Relaxed structures from a DFT study of these cases:
- tetrakis(dimethylamido)hafnium adsorbed on a full inhibitor layer of aniline (bound by aniline → C6H6N* + ½ H2; 3.9 per nm²) on bare Cu(100)
- the reaction Hf(NMe2)4 → C8H23HfN4* + H* (by C-H scission; Hf(NMe2)4 = tetrakis(dimethylamido)hafnium) at a full inhibitor layer of aniline (bound by aniline → C6H6N* + ½ H2; 3.9 per nm²) on bare Cu(100)
- the reaction [C6H6N]* + Hf(NMe2)4 → NMe2* + [C6H6N]Hf(NMe2)3 (Hf(NMe2)4 = tetrakis(dimethylamido)hafnium) at a full inhibitor layer of aniline (bound by aniline → C6H6N* + ½ H2; 3.9 per nm²) on bare Cu(100)
- the reaction Hf(NMe2)4 → Hf(NMe2)3* + NMe2* (Hf(NMe2)4 = tetrakis(dimethylamido)hafnium) at a full inhibitor layer of aniline (bound by aniline → C6H6N* + ½ H2; 3.9 per nm²) on bare Cu(100)
- tetrakis(dimethylamido)hafnium adsorbed on a full inhibitor layer of aniline (bound by aniline → C6H6N* + ½ H2; 3.9 per nm²), less one molecule per cell, on bare Cu(100)
- the reaction Hf(NMe2)4 → C8H23HfN4* + H* (by C-H scission; Hf(NMe2)4 = tetrakis(dimethylamido)hafnium) at a full inhibitor layer of aniline (bound by aniline → C6H6N* + ½ H2; 3.9 per nm²), less one molecule per cell, on bare Cu(100)
- the reaction [C6H5N]H* + Hf(NMe2)4 → [C6H5N]Hf(NMe2)3* + HNMe2 (Hf(NMe2)4 = tetrakis(dimethylamido)hafnium) at a full inhibitor layer of aniline (bound by aniline → C6H6N* + ½ H2; 3.9 per nm²), less one molecule per cell, on bare Cu(100)
- the reaction Hf(NMe2)4 → Hf(NMe2)3* + NMe2* (Hf(NMe2)4 = tetrakis(dimethylamido)hafnium) at a full inhibitor layer of aniline (bound by aniline → C6H6N* + ½ H2; 3.9 per nm²), less one molecule per cell, on bare Cu(100)

They can include metastable forms and reference structures, such as a clean host or a free molecule. Learned potentials proposed many of the starting structures, and made any amorphous part.

A slab (C26Cu64H42HfN7), relaxed in r2SCAN+rVV10 with the first 32 atoms held:
140
Lattice="10.07 0 0 0 10.07 0 0 0 27.5" pbc="T T F"
Cu 1.259 1.259 6
Cu 3.776 1.259 6
Cu 6.294 1.259 6
Cu 8.811 1.259 6
Cu 1.259 3.776 6
Cu 3.776 3.776 6
Cu 6.294 3.776 6
Cu 8.811 3.776 6
Cu 1.259 6.294 6
Cu 3.776 6.294 6
Cu 6.294 6.294 6
Cu 8.811 6.294 6
Cu 1.259 8.811 6
Cu 3.776 8.811 6
Cu 6.294 8.811 6
Cu 8.811 8.811 6
Cu 0 0 7.78
Cu 2.518 0 7.78
Cu 5.035 0 7.78
Cu 7.552 0 7.78
Cu 0 2.518 7.78
Cu 2.518 2.518 7.78
Cu 5.035 2.518 7.78
Cu 7.552 2.518 7.78
Cu 0 5.035 7.78
Cu 2.518 5.035 7.78
Cu 5.035 5.035 7.78
Cu 7.552 5.035 7.78
Cu 0 7.552 7.78
Cu 2.518 7.552 7.78
Cu 5.035 7.552 7.78
Cu 7.552 7.552 7.78
Cu 1.258 1.253 9.527
Cu 1.261 8.808 9.543
Cu 6.286 1.242 9.632
Cu 8.788 1.232 9.556
Cu 3.828 1.262 9.59
Cu 1.254 3.792 9.565
Cu 3.748 3.795 9.586
Cu 6.255 3.771 9.559
Cu 8.832 3.803 9.555
Cu 1.256 6.286 9.552
Cu 3.787 6.264 9.616
Cu 6.269 6.3 9.594
Cu 8.81 6.303 9.578
Cu 3.825 8.813 9.564
Cu 6.333 8.819 9.607
Cu 8.768 8.814 9.604
Cu 2.489 2.459 11.23
Cu 10.038 2.477 11.243
Cu 7.579 2.556 11.242
Cu 7.548 5.02 11.246
Cu 2.537 7.587 11.239
Cu 2.526 -0.001 11.268
Cu 0.01 7.586 11.254
Cu 0.042 10.068 11.276
Cu 5.025 2.512 11.427
Cu 5.025 5.045 11.42
Cu 9.999 5.044 11.41
Cu 2.458 5.053 11.392
Cu 7.584 7.48 11.438
Cu 5.045 7.556 11.368
Cu 5.04 10.053 11.401
Cu 7.654 0.076 11.498
N 1.197 5.209 12.944
H 1.131 2.509 12.998
N 4.744 3.792 12.953
H 3.753 3.791 13.191
H 7.415 3.759 13.226
H 1.196 6.176 13.258
C 5.489 9.269 13.436
C 6.518 0.181 13.51
C 7.222 7.496 13.526
C 5.857 7.897 13.45
H 5.086 7.143 13.632
H 2.27 9.797 13.63
C 7.881 9.888 13.606
H 6.238 1.219 13.665
H 1.074 8.489 13.666
H 4.472 9.552 13.683
H 7.415 6.468 13.833
H 8.586 0.582 13.929
H 2.804 8.132 13.922
C 1.082 2.991 13.984
C 8.206 8.497 13.997
C 1.115 4.39 14.071
C 5.462 3.791 14.151
C 6.864 3.76 14.173
C 1.985 8.848 14.154
N 9.151 8.221 14.812
H 0.979 1.108 15.016
C 1.009 2.19 15.112
H 8.649 3.659 15.345
C 7.565 3.71 15.367
H 3.699 3.821 15.394
C 4.786 3.796 15.384
C 1.067 4.95 15.356
H 1.104 6.031 15.449
N 1.772 9.028 15.554
H 3.156 0.545 15.759
H 3.842 9.008 16.043
H 6.903 8.102 16.136
C 2.934 9.62 16.18
H 7.931 0.282 16.433
C 0.981 2.765 16.379
C 1.003 4.153 16.489
H 8.316 6.207 16.497
H 2.947 6.878 16.485
C 6.882 3.701 16.581
C 5.49 3.752 16.577
Hf 0.075 8.374 16.608
H 6.128 6.85 17.131
C 6.948 7.576 17.086
H 8.64 1.683 17.227
N 8.255 6.906 17.239
H 0.946 2.131 17.255
H 2.775 9.741 17.255
C 8.352 0.635 17.379
H 7.429 3.627 17.512
H 4.941 3.743 17.513
H 0.977 4.635 17.46
C 2.729 6.811 17.551
N 1.4 7.303 17.849
N 9.49 9.904 17.786
H 2.86 5.759 17.851
H 6.829 8.297 17.895
H 7.547 0.621 18.131
H 3.498 7.389 18.091
C 8.271 6.195 18.525
H 7.383 5.565 18.638
H 9.165 5.579 18.598
C 10.03 0.3 19.044
H 0.147 1.385 19.027
H 8.276 6.925 19.334
C 1.172 7.182 19.274
H 0.902 9.873 19.277
H 1.169 6.133 19.618
H 0.221 7.628 19.571
H 1.963 7.693 19.849
H 9.334 0.119 19.879

A slab (C24Cu64H35HfN6), relaxed in r2SCAN+rVV10 with the first 32 atoms held:
130
Lattice="10.07 0 0 0 10.07 0 0 0 27.5" pbc="T T F"
Cu 1.259 1.259 6
Cu 3.776 1.259 6
Cu 6.294 1.259 6
Cu 8.811 1.259 6
Cu 1.259 3.776 6
Cu 3.776 3.776 6
Cu 6.294 3.776 6
Cu 8.811 3.776 6
Cu 1.259 6.294 6
Cu 3.776 6.294 6
Cu 6.294 6.294 6
Cu 8.811 6.294 6
Cu 1.259 8.811 6
Cu 3.776 8.811 6
Cu 6.294 8.811 6
Cu 8.811 8.811 6
Cu 0 0 7.78
Cu 2.518 0 7.78
Cu 5.035 0 7.78
Cu 7.552 0 7.78
Cu 0 2.518 7.78
Cu 2.518 2.518 7.78
Cu 5.035 2.518 7.78
Cu 7.552 2.518 7.78
Cu 0 5.035 7.78
Cu 2.518 5.035 7.78
Cu 5.035 5.035 7.78
Cu 7.552 5.035 7.78
Cu 0 7.552 7.78
Cu 2.518 7.552 7.78
Cu 5.035 7.552 7.78
Cu 7.552 7.552 7.78
Cu 8.791 1.231 9.542
Cu 1.267 1.251 9.526
Cu 1.25 8.799 9.539
Cu 3.817 1.272 9.598
Cu 6.274 1.256 9.61
Cu 1.265 3.784 9.571
Cu 3.748 3.785 9.594
Cu 6.267 3.79 9.561
Cu 8.841 3.818 9.558
Cu 1.247 6.271 9.559
Cu 3.787 6.264 9.606
Cu 6.282 6.303 9.607
Cu 8.813 6.297 9.607
Cu 3.817 8.812 9.556
Cu 6.322 8.828 9.599
Cu 8.768 8.806 9.596
Cu 10.039 2.456 11.22
Cu 7.588 2.564 11.207
Cu 2.514 7.576 11.232
Cu 2.494 2.447 11.278
Cu 7.573 5.042 11.3
Cu 0.003 7.57 11.271
Cu 2.506 10.047 11.255
Cu 0.034 10.056 11.275
Cu 5.014 0.006 11.388
Cu 7.632 0.089 11.443
Cu 5.036 2.529 11.434
Cu 5.015 5.043 11.402
Cu 2.488 5.061 11.394
Cu 7.569 7.534 11.445
Cu 5.026 7.557 11.357
Cu 10.037 4.986 11.462
H 1.155 2.399 12.969
N 4.932 3.775 12.982
N 1.254 5.09 12.99
H 7.469 2.897 13.139
H 1.225 6.04 13.346
H 3.999 3.844 13.383
C 5.753 7.877 13.419
C 5.217 9.195 13.404
C 7.498 0.042 13.537
C 6.095 0.231 13.461
C 7.151 7.654 13.523
H 5.684 1.225 13.624
H 5.086 7.035 13.61
H 4.17 9.344 13.618
H 2.331 9.169 13.755
H 8.103 0.876 13.881
C 1.529 2.838 13.905
C 7.205 3.657 13.882
H 7.476 6.673 13.862
H 1.115 7.937 13.94
C 5.876 4.099 13.964
C 7.975 8.789 13.959
C 1.543 4.234 14.053
H 2.839 7.499 14.104
C 2.08 8.266 14.346
H 9.185 3.695 14.695
H 1.834 0.91 14.787
C 8.17 4.06 14.797
N 8.963 8.666 14.763
C 1.886 1.984 14.938
C 5.537 4.901 15.068
H 4.507 5.225 15.18
C 1.88 4.735 15.325
H 1.861 5.809 15.499
N 1.973 8.518 15.763
C 7.828 4.893 15.853
H 8.643 1.398 16.017
C 6.496 5.286 15.991
H 3.674 9.777 15.952
C 2.263 2.497 16.172
H 3.976 8.06 16.254
C 2.238 3.877 16.356
Hf 0.034 8.695 16.387
C 3.232 8.864 16.379
H 8.585 5.234 16.549
H 6.206 5.925 16.818
C 9.032 1.516 17.03
H 2.532 1.833 16.984
H 9.65 2.427 17.044
H 2.506 4.295 17.32
N 9.789 0.349 17.427
H 3.098 9.029 17.451
H 8.176 1.694 17.7
N 9.738 7.275 17.822
H 1.581 6.436 17.961
H 7.756 7.952 18.004
H 0.272 5.31 18.35
C 0.6 6.36 18.436
H 7.99 6.263 18.478
C 8.455 7.261 18.489
C 0.224 0.486 18.778
H 0.904 1.347 18.872
H 0.774 9.659 19.083
H 9.48 0.636 19.504
H 0.728 6.568 19.511
H 8.54 7.565 19.544
